Computed values

r²SCAN+rVV10 + transition-state theory with a kT/h prefactor predicts that a near-interface O vacancy in interface model 2 of SiO₂ on Si(001) (0.3 Å into the amorphous SiO2 from interface 1, total charge 0, reaction: Si-Si + H2O → Si-OH + H-Si) (remark: one path at one site in one model; the bonds that change differ from those named; not checked against measurements) has a log10 of the forward rate constant (s⁻¹) from the ZPE-corrected barrier at 125 °C of 10.4, a log10 of the forward rate constant (s⁻¹) from the ZPE-corrected barrier at 400 °C of 11.7, a zero-point-corrected log10 of the reverse reaction rate in s⁻¹ at 125 °C of -10.9 and a zero-point-corrected log10 of the reverse reaction rate in s⁻¹ at 400 °C of -0.9.